Al3Cu2Ir2Pt in Cmm2, no. 35 / PET-MAD-S 1.6 (machine-learned potential) (remark: without LO-TO splitting) / ω_max(Γ) 406 cm-1